First-principles data

## wurtzite gallium mononitride in P6$_3$mc, #186, Ca–Sc defect pair (CaGa–ScGa), charge +1, spin 1, about Cs symmetry, nucleus: Ga with 4 N at 1.93 to 1.96 Å, 1.96 Å from the atom with the most spin, mean of 2 alike
r2SCAN on HSE06 geometries results
nuclear quadrupole coupling constant (NQCC) of gallium-69: 17.9 MHz
net spin within the atom's Voronoi cell: -0.007 electrons

## atomic Al adsorbed on Mo(110) precovered with 14.3 Al per nm², 1.12 nm² cell
RPBE//rev-vdW-DF2 results
remark: the same calculation in rev-vdW-DF2 missed its lab check on clean surfaces
formation energy with respect to Al(s): 0.05 eV
change in E$_{ads}$ with respect to the pristine surface (positive = less strongly bound): 0.41 eV